Compound  Case  Functional  Remark  Result
amorphous Ga-Zn-O with Ga:Zn = 1:1  O atom (bonded to 1 Ga and 3 Zn; 3.34 Å from the defect) at an O vacancy holding two H (charge +2; as one H on metal and a hydroxyl; the missing O was bonded to 2 Ga and 1 Zn; nearest metals Ga at 1.5 Å, Zn at 2.4 Å, Ga at 2.5 Å, Zn at 3.1 Å and Zn at 3.3 Å)  r²SCAN  not checked against measurements; a learned potential made the glass; without the cell's charged background, about 0.2 eV higher per unit of positive charge; with the core hole its sign may differ  initial-state O 1s core-level shift (CLS) from the mean O binding energy in the defect-free film 0.41 eV; initial-state O 1s core-level shift (CLS) from the same atom's binding energy in the pristine structure 0.26 eV
amorphous In-Zn-O with In:Zn = 1:3  O atom (bonded to 4 Zn; to 1 In and 3 Zn without the defect; 3.24 Å from the defect) at an O vacancy (charge +2; the missing O was bonded to 3 In and 1 Zn; nearest metals In at 2.0 Å, Zn at 2.3 Å, In at 2.4 Å, In at 2.7 Å and In at 3.5 Å)  r²SCAN  not checked against measurements; a learned potential made the glass; includes a lasting rearrangement of the glass; without the cell's charged background, about 0.2 eV higher per unit of positive charge; with the core hole its sign may differ  initial-state O 1s core-level shift (CLS) from the mean O binding energy in the defect-free film 0.09 eV; initial-state O 1s core-level shift (CLS) from the same atom's binding energy in the pristine structure 0.20 eV
amorphous In-Zn-O with In:Zn = 1:2  O atom (bonded to 2 In and 2 Zn; 2.92 Å from the defect) at an O vacancy holding one H (charge -1; as H on metal; the missing O was bonded to 3 Zn; nearest metals Zn at 1.7 Å, Zn at 1.7 Å, Zn at 2.8 Å, Zn at 3.1 Å and In at 3.1 Å)  r²SCAN  not checked against measurements; a learned potential made the glass; it may ionize in a larger cell; metals trap two of the electrons, and in HSE06 such forms are almost never as stable as charge +1; includes a lasting rearrangement of the glass; without the cell's charged background, about 0.2 eV higher per unit of positive charge; with the core hole its sign may differ  initial-state O 1s core-level shift (CLS) from the mean O binding energy in the defect-free film -0.02 eV; initial-state O 1s core-level shift (CLS) from the same atom's binding energy in the pristine structure -0.33 eV
amorphous In-Ga oxide (In:Ga = 3:1)  O atom (neighbours Ga at 2.04 Å (which has 5 O), In at 2.15 Å (6 O), In at 2.18 Å (6 O), In at 2.22 Å (6 O)), defect-free, quenched sample 5  r²SCAN  not checked against measurements; a learned potential made the glass  initial-state O 1s core-level shift (CLS) from the mean O binding energy in the defect-free film 0.30 eV
amorphous indium gallium zinc oxide with an atomic ratio of In:Ga:Zn = 5:1:3  O atom (neighbours In at 2.14 Å (which has 6 O), In at 2.17 Å (5 O), In at 2.20 Å (6 O), Zn at 2.38 Å (5 O); 2.68 Å from the defect) at interstitial H (charge -1; as H on metal; nearest metals Zn at 1.7 Å, In at 1.9 Å, Zn at 2.6 Å, In at 3.2 Å and In at 3.3 Å)  r²SCAN  not checked against measurements; a learned potential made the glass; usually not the lowest form at this charge; includes a lasting rearrangement of the glass; without the cell's charged background, about 0.2 eV higher per unit of positive charge; with the core hole its sign may differ  initial-state O 1s core-level shift (CLS) from the mean O binding energy in the defect-free film -0.54 eV; initial-state O 1s core-level shift (CLS) from the same atom's binding energy in the pristine structure -0.45 eV
amorphous indium gallium zinc oxide with an atomic ratio of In:Ga:Zn = 1:3:6  O atom (bonded to 2 Ga and 1 Zn; to 2 Ga and 2 Zn without the defect; 2.41 Å from the defect) at an O vacancy holding one H (charge -1; as H on metal; the missing O was bonded to 1 Ga and 3 Zn; nearest metals Zn at 1.9 Å, Zn at 2.0 Å, Ga at 2.1 Å, Zn at 2.7 Å and Ga at 2.8 Å)  r²SCAN  not checked against measurements; a learned potential made the glass; metals trap two of the electrons, and in HSE06 such forms are almost never as stable as charge +1; without the cell's charged background, about 0.2 eV higher per unit of positive charge; with the core hole its sign may differ  initial-state O 1s core-level shift (CLS) from the mean O binding energy in the defect-free film -0.04 eV; initial-state O 1s core-level shift (CLS) from the same atom's binding energy in the pristine structure 0.01 eV
amorphous In-Ga-O with In:Ga = 2:1  O atom (of a hydroxyl; neighbours In at 2.13 Å (which has 5 O), In at 2.14 Å (6 O); H at 0.977 Å; 0.98 Å from the defect) at interstitial H (charge +1; as a hydroxyl; nearest metals In at 2.6 Å, In at 2.8 Å, In at 2.8 Å, Ga at 3.3 Å and In at 3.6 Å)  r²SCAN  not checked against measurements; a learned potential made the glass; without the cell's charged background, about 0.2 eV higher per unit of positive charge; with the core hole its sign may differ  initial-state O 1s core-level shift (CLS) from the mean O binding energy in the defect-free film 0.44 eV; initial-state O 1s core-level shift (CLS) from the same atom's binding energy in the pristine structure 0.52 eV
amorphous In-Ga-O with In:Ga = 1:1  O atom (of a hydroxyl; neighbours In at 2.18 Å (which has 4 O), In at 2.24 Å (6 O), Ga at 2.24 Å (5 O); H at 0.976 Å; 0.98 Å from the defect) at interstitial H (charge -1; as a hydroxyl; nearest metals In at 2.4 Å, Ga at 2.6 Å, In at 2.8 Å, Ga at 3.1 Å and Ga at 3.3 Å)  r²SCAN  not checked against measurements; a learned potential made the glass; metals trap two of the electrons, and in HSE06 such forms are almost never as stable as charge +1; without the cell's charged background, about 0.2 eV higher per unit of positive charge; with the core hole its sign may differ  initial-state O 1s core-level shift (CLS) from the mean O binding energy in the defect-free film 0.81 eV; initial-state O 1s core-level shift (CLS) from the same atom's binding energy in the pristine structure 1.61 eV
amorphous indium gallium zinc oxide with an atomic ratio of In:Ga:Zn = 3:2:1  O atom (bonded to 2 In and 2 Zn; 3.75 Å from the defect) at interstitial H (charge -1; as H on metal; nearest metals Ga at 1.6 Å, Zn at 1.8 Å, Ga at 2.9 Å, Ga at 3.2 Å and In at 3.4 Å)  r²SCAN  not checked against measurements; a learned potential made the glass; usually not the lowest form at this charge; without the cell's charged background, about 0.2 eV higher per unit of positive charge; with the core hole its sign may differ  initial-state O 1s core-level shift (CLS) from the mean O binding energy in the defect-free film -0.03 eV; initial-state O 1s core-level shift (CLS) from the same atom's binding energy in the pristine structure -0.07 eV
amorphous indium gallium zinc oxide with an atomic ratio of In:Ga:Zn = 1:2:1  O atom (bonded to 2 Ga and 1 Zn; 2.84 Å from the defect) at an O vacancy (charge 0; the missing O was bonded to 1 In, 1 Ga and 1 Zn; nearest metals Ga at 1.7 Å, In at 1.8 Å, Zn at 1.9 Å, Ga at 3.7 Å and In at 4.0 Å)  r²SCAN  not checked against measurements; a learned potential made the glass; with the core hole its sign may differ  initial-state O 1s core-level shift (CLS) from the mean O binding energy in the defect-free film -0.26 eV; initial-state O 1s core-level shift (CLS) from the same atom's binding energy in the pristine structure 0.11 eV
amorphous In-Ga-O with In:Ga = 1:2  O atom (bonded to 1 In and 2 Ga; 2.93 Å from the defect) at an O vacancy (charge +2; the missing O was bonded to 1 In and 2 Ga; nearest metals In at 2.4 Å, Ga at 2.5 Å, Ga at 2.6 Å, Ga at 2.8 Å and Ga at 3.2 Å)  r²SCAN  not checked against measurements; a learned potential made the glass; includes a lasting rearrangement of the glass; without the cell's charged background, about 0.2 eV higher per unit of positive charge; with the core hole its sign may differ  initial-state O 1s core-level shift (CLS) from the mean O binding energy in the defect-free film 0.35 eV; initial-state O 1s core-level shift (CLS) from the same atom's binding energy in the pristine structure 0.03 eV
amorphous In-Zn-O with In:Zn = 2:1  O atom (bonded to 4 In; 2.67 Å from the defect) at interstitial H (charge -1; as H on metal; nearest metals Zn at 1.7 Å, In at 1.9 Å, In at 2.7 Å, In at 3.1 Å and In at 3.2 Å)  r²SCAN  not checked against measurements; a learned potential made the glass; usually not the lowest form at this charge; without the cell's charged background, about 0.2 eV higher per unit of positive charge; with the core hole its sign may differ  initial-state O 1s core-level shift (CLS) from the mean O binding energy in the defect-free film -0.30 eV; initial-state O 1s core-level shift (CLS) from the same atom's binding energy in the pristine structure -0.21 eV
amorphous In-Ga-O with In:Ga = 1:5  O atom (bonded to 1 In and 1 Ga; 2.79 Å from the defect) at an O vacancy holding one H (charge +1; as H on metal; the missing O was bonded to 4 Ga; nearest metals Ga at 1.9 Å, Ga at 2.2 Å, Ga at 2.3 Å, Ga at 2.5 Å and Ga at 3.3 Å)  r²SCAN  not checked against measurements; a learned potential made the glass; without the cell's charged background, about 0.2 eV higher per unit of positive charge; with the core hole its sign may differ  initial-state O 1s core-level shift (CLS) from the mean O binding energy in the defect-free film -0.68 eV; initial-state O 1s core-level shift (CLS) from the same atom's binding energy in the pristine structure -0.23 eV
amorphous Ga2O3  O atom (bonded to 3 Ga; 2.45 Å from the defect) (the higher in shift of 2 such) at an O vacancy holding one H (charge -1; as H on metal; the missing O was bonded to 3 Ga; nearest metals Ga at 1.7 Å, Ga at 1.9 Å, Ga at 2.1 Å, Ga at 3.1 Å and Ga at 3.3 Å)  r²SCAN  not checked against measurements; a learned potential made the glass; metals trap two of the electrons; includes a lasting rearrangement of the glass; without the cell's charged background, about 0.2 eV higher per unit of positive charge; with the core hole its sign may differ  initial-state O 1s core-level shift (CLS) from the mean O binding energy in the defect-free film 0.34 eV; initial-state O 1s core-level shift (CLS) from the same atom's binding energy in the pristine structure -0.11 eV
amorphous Ga-Zn-O with Ga:Zn = 5:1  O atom (bonded to 2 Ga and 1 Zn; to 3 Ga and 1 Zn without the defect; 3.19 Å from the defect) at interstitial H (charge +1; as a hydroxyl; nearest metals Ga at 2.4 Å, Ga at 2.4 Å, Ga at 2.6 Å, Zn at 2.7 Å and Zn at 3.1 Å)  r²SCAN  not checked against measurements; a learned potential made the glass; without the cell's charged background, about 0.2 eV higher per unit of positive charge; with the core hole its sign may differ  initial-state O 1s core-level shift (CLS) from the mean O binding energy in the defect-free film 0.15 eV; initial-state O 1s core-level shift (CLS) from the same atom's binding energy in the pristine structure 0.31 eV
amorphous Ga-Zn-O with Ga:Zn = 2:1  O atom (neighbours Ga at 1.79 Å (which has 4 O), Ga at 1.82 Å (5 O); 3.53 Å from the defect) at an O vacancy with one H 3.0 Å away (charge -1; as H on metal; the missing O was bonded to 2 Ga and 2 Zn; the metals nearest to the vacant site are Ga at 1.1 Å, Ga at 1.7 Å, Zn at 2.5 Å, Ga at 3.2 Å and Zn at 3.4 Å)  r²SCAN  not checked against measurements; a learned potential made the glass; metals trap two of the electrons; includes a lasting rearrangement of the glass; without the cell's charged background, about 0.2 eV higher per unit of positive charge; with the core hole its sign may differ  initial-state O 1s core-level shift (CLS) from the mean O binding energy in the defect-free film -0.98 eV; initial-state O 1s core-level shift (CLS) from the same atom's binding energy in the pristine structure -0.75 eV
amorphous Ga-Zn-O with Ga:Zn = 1:2  O atom (bonded to 1 Ga and 3 Zn; 2.87 Å from the defect) at an O vacancy holding two H (charge 0; as two H on metals; the missing O was bonded to 1 Ga and 3 Zn; nearest metals Ga at 1.8 Å, Zn at 2.1 Å, Zn at 2.2 Å, Zn at 3.1 Å and Zn at 3.2 Å)  r²SCAN  not checked against measurements; a learned potential made the glass; includes a lasting rearrangement of the glass; with the core hole its sign may differ  initial-state O 1s core-level shift (CLS) from the mean O binding energy in the defect-free film 0.87 eV; initial-state O 1s core-level shift (CLS) from the same atom's binding energy in the pristine structure 0.13 eV
amorphous In-Zn oxide (In:Zn = 5:1)  O atom (bonded to 4 In; 3.23 Å from the defect) at two interstitial H from a split H2 (charge 0; as one H on metal and a hydroxyl; the metals nearest to either H are In at 1.8 Å, Zn at 2.3 Å, In at 2.6 Å, In at 2.8 Å and In at 3.2 Å)  r²SCAN  not checked against measurements; a learned potential made the glass; with the core hole its sign may differ  initial-state O 1s core-level shift (CLS) from the mean O binding energy in the defect-free film -0.17 eV; initial-state O 1s core-level shift (CLS) from the same atom's binding energy in the pristine structure -0.02 eV
amorphous In-Ga-Zn oxide (In:Ga:Zn = 10:1:1)  O atom (bonded to 4 In; 3.23 Å from the defect) at an O vacancy (charge +2; the missing O was bonded to 3 In and 1 Ga; nearest metals Ga at 2.0 Å, In at 2.3 Å, In at 2.4 Å, In at 2.9 Å and In at 3.5 Å)  r²SCAN  not checked against measurements; a learned potential made the glass; includes a lasting rearrangement of the glass; without the cell's charged background, about 0.2 eV higher per unit of positive charge; with the core hole its sign may differ  initial-state O 1s core-level shift (CLS) from the mean O binding energy in the defect-free film 0.23 eV; initial-state O 1s core-level shift (CLS) from the same atom's binding energy in the pristine structure -0.08 eV
amorphous indium gallium zinc oxide with an atomic ratio of In:Ga:Zn = 1:1:2  O atom (bonded to 1 In and 2 Zn; 3.62 Å from the defect) at an O vacancy with one H 3.1 Å away (charge -1; as H on metal; the missing O was bonded to 1 In, 1 Ga and 2 Zn; the metals nearest to the vacant site are In at 1.7 Å, In at 2.1 Å, Zn at 2.2 Å, Ga at 2.7 Å and Zn at 3.2 Å)  r²SCAN  not checked against measurements; a learned potential made the glass; metals trap two of the electrons, and in HSE06 such forms are almost never as stable as charge +1; includes a lasting rearrangement of the glass; without the cell's charged background, about 0.2 eV higher per unit of positive charge; with the core hole its sign may differ  initial-state O 1s core-level shift (CLS) from the mean O binding energy in the defect-free film -0.71 eV; initial-state O 1s core-level shift (CLS) from the same atom's binding energy in the pristine structure -0.04 eV
amorphous indium gallium zinc oxide with an atomic ratio of In:Ga:Zn = 3:1:2  O atom (bonded to 2 Ga and 1 Zn; 2.68 Å from the defect) at an O vacancy with one H 2.8 Å away (charge -1; as H on metal; the missing O was bonded to 1 In, 1 Ga and 2 Zn; the metals nearest to the vacant site are Ga at 1.5 Å, In at 1.8 Å, Zn at 2.7 Å, Zn at 2.9 Å and Zn at 3.0 Å)  r²SCAN  not checked against measurements; a learned potential made the glass; it may ionize in a larger cell; metals trap two of the electrons, and in HSE06 such forms are almost never as stable as charge +1; without the cell's charged background, about 0.2 eV higher per unit of positive charge; with the core hole its sign may differ  initial-state O 1s core-level shift (CLS) from the mean O binding energy in the defect-free film -0.01 eV; initial-state O 1s core-level shift (CLS) from the same atom's binding energy in the pristine structure -0.05 eV
amorphous InGaZnO4 (cooled at 3 K/ps)  O atom (bonded to 1 In, 1 Ga and 1 Zn; 3.64 Å from the defect) at an O vacancy (charge +2; the missing O was bonded to 2 In and 2 Zn; nearest metals Zn at 2.1 Å, In at 2.2 Å, In at 2.3 Å, Zn at 2.5 Å and Ga at 2.7 Å)  r²SCAN  not checked against measurements; a learned potential made the glass; includes a lasting rearrangement of the glass; without the cell's charged background, about 0.2 eV higher per unit of positive charge; with the core hole its sign may differ  initial-state O 1s core-level shift (CLS) from the mean O binding energy in the defect-free film -0.22 eV; initial-state O 1s core-level shift (CLS) from the same atom's binding energy in the pristine structure 0.39 eV
amorphous indium gallium zinc oxide with an atomic ratio of In:Ga:Zn = 3:1:1  O atom (bonded to 3 In and 1 Ga; to 3 In and 1 Zn without the defect; 3.85 Å from the defect) at an O vacancy with one H 3.9 Å away (charge +1; as H on metal; the missing O was bonded to 1 In and 3 Zn; the metals nearest to the vacant site are Zn at 2.0 Å, Zn at 2.1 Å, Zn at 2.4 Å, In at 2.5 Å and In at 3.0 Å)  r²SCAN  not checked against measurements; a learned potential made the glass; without the cell's charged background, about 0.2 eV higher per unit of positive charge; with the core hole its sign may differ  initial-state O 1s core-level shift (CLS) from the mean O binding energy in the defect-free film -0.62 eV; initial-state O 1s core-level shift (CLS) from the same atom's binding energy in the pristine structure 0.11 eV
amorphous In-Ga-Zn oxide (In:Ga:Zn = 2:3:1)  O atom (bonded to 2 In, 1 Ga and 1 Zn; 2.90 Å from the defect) at an O vacancy holding one H (charge +1; as H on metal; the missing O was bonded to 2 In and 2 Ga; nearest metals In at 2.1 Å, Ga at 2.2 Å, Ga at 2.4 Å, In at 2.5 Å and Zn at 2.9 Å)  r²SCAN  not checked against measurements; a learned potential made the glass; without the cell's charged background, about 0.2 eV higher per unit of positive charge; with the core hole its sign may differ  initial-state O 1s core-level shift (CLS) from the mean O binding energy in the defect-free film -0.26 eV; initial-state O 1s core-level shift (CLS) from the same atom's binding energy in the pristine structure -0.10 eV
In2O3 with an amorphous structure  O atom (bonded to 4 In; 2.76 Å from the defect) at an O vacancy holding one H (charge +1; as H on metal; the missing O was bonded to 4 In; nearest metals In at 2.0 Å, In at 2.4 Å, In at 2.5 Å, In at 2.6 Å and In at 3.4 Å)  r²SCAN  not checked against measurements; a learned potential made the glass; without the cell's charged background, about 0.2 eV higher per unit of positive charge; with the core hole its sign may differ  initial-state O 1s core-level shift (CLS) from the mean O binding energy in the defect-free film 0.09 eV; initial-state O 1s core-level shift (CLS) from the same atom's binding energy in the pristine structure 0.23 eV
amorphous indium gallium zinc oxide with an atomic ratio of In:Ga:Zn = 5:1:6  O atom (bonded to 1 Ga and 2 Zn; 3.09 Å from the defect) at an O vacancy (charge +2; the missing O was bonded to 3 In and 1 Ga; nearest metals In at 2.4 Å, In at 2.5 Å, Ga at 2.6 Å, In at 2.8 Å and Zn at 3.4 Å)  r²SCAN  not checked against measurements; a learned potential made the glass; without the cell's charged background, about 0.2 eV higher per unit of positive charge; with the core hole its sign may differ  initial-state O 1s core-level shift (CLS) from the mean O binding energy in the defect-free film 0.30 eV; initial-state O 1s core-level shift (CLS) from the same atom's binding energy in the pristine structure 0.29 eV
amorphous In-Zn-O with In:Zn = 1:1  O atom (bonded to 1 In and 3 Zn; 1.83 Å from the defect) at interstitial H (charge +1; as a hydroxyl; nearest metals Zn at 2.5 Å, Zn at 2.6 Å, Zn at 2.6 Å, In at 2.6 Å and In at 2.8 Å)  r²SCAN  not checked against measurements; a learned potential made the glass; without the cell's charged background, about 0.2 eV higher per unit of positive charge; with the core hole its sign may differ  initial-state O 1s core-level shift (CLS) from the mean O binding energy in the defect-free film -0.19 eV; initial-state O 1s core-level shift (CLS) from the same atom's binding energy in the pristine structure 0.11 eV
amorphous indium gallium zinc oxide with an atomic ratio of In:Ga:Zn = 2:1:1  O atom (bonded to 3 In and 1 Zn; 2.39 Å from the defect) at an O vacancy (charge 0; the missing O was bonded to 3 In and 1 Zn; nearest metals Zn at 1.5 Å, In at 2.1 Å, In at 2.1 Å, In at 2.6 Å and In at 3.5 Å)  r²SCAN  not checked against measurements; a learned potential made the glass; it may ionize in a larger cell; with the core hole its sign may differ  initial-state O 1s core-level shift (CLS) from the mean O binding energy in the defect-free film 0.48 eV; initial-state O 1s core-level shift (CLS) from the same atom's binding energy in the pristine structure 0.21 eV
amorphous indium gallium zinc oxide with an atomic ratio of In:Ga:Zn = 2:1:3  O atom (neighbours Ga at 1.86 Å (which has 4 O), Zn at 1.89 Å (4 O), Zn at 2.02 Å (4 O); 3.76 Å from the defect) at an O vacancy holding one H (charge -1; as H on metal; the missing O was bonded to 2 In and 1 Ga; nearest metals Ga at 2.0 Å, In at 2.4 Å, In at 2.4 Å, Zn at 3.1 Å and Ga at 3.1 Å)  r²SCAN  not checked against measurements; a learned potential made the glass; it may ionize in a larger cell; metals trap two of the electrons, and in HSE06 such forms are almost never as stable as charge +1; includes a lasting rearrangement of the glass; without the cell's charged background, about 0.2 eV higher per unit of positive charge; with the core hole its sign may differ  initial-state O 1s core-level shift (CLS) from the mean O binding energy in the defect-free film -0.12 eV; initial-state O 1s core-level shift (CLS) from the same atom's binding energy in the pristine structure -0.66 eV
amorphous indium gallium zinc oxide with an atomic ratio of In:Ga:Zn = 4:1:1  O atom (neighbours Ga at 1.88 Å (which has 4 O), Zn at 1.93 Å (4 O), Zn at 2.00 Å (4 O), In at 2.39 Å (6 O)), quenched sample no. 7, free of defects  r²SCAN  not checked against measurements; a learned potential made the glass  initial-state O 1s core-level shift (CLS) from the mean O binding energy in the defect-free film -0.07 eV
amorphous In-Ga-Zn oxide (In:Ga:Zn = 1:4:1)  O atom (bonded to 2 Ga and 1 Zn; 2.93 Å from the defect) at an O vacancy holding two H (charge 0; as two H on metals; the missing O was bonded to 3 Ga; nearest metals Ga at 2.1 Å, Ga at 2.3 Å, Ga at 2.9 Å, Zn at 3.0 Å and Ga at 3.2 Å)  r²SCAN  not checked against measurements; a learned potential made the glass; includes a lasting rearrangement of the glass; with the core hole its sign may differ  initial-state O 1s core-level shift (CLS) from the mean O binding energy in the defect-free film -0.15 eV; initial-state O 1s core-level shift (CLS) from the same atom's binding energy in the pristine structure -0.10 eV
amorphous Ga-Zn-O with Ga:Zn = 1:5  O atom (bonded to 1 Ga and 2 Zn; 2.78 Å from the defect) at an O vacancy holding two H (charge 0; as two H on metals; the missing O was bonded to 4 Zn; nearest metals Zn at 2.0 Å, Zn at 2.1 Å, Zn at 2.4 Å, Zn at 2.8 Å and Zn at 2.9 Å)  r²SCAN  not checked against measurements; a learned potential made the glass; includes a lasting rearrangement of the glass; with the core hole its sign may differ  initial-state O 1s core-level shift (CLS) from the mean O binding energy in the defect-free film -0.27 eV; initial-state O 1s core-level shift (CLS) from the same atom's binding energy in the pristine structure -0.07 eV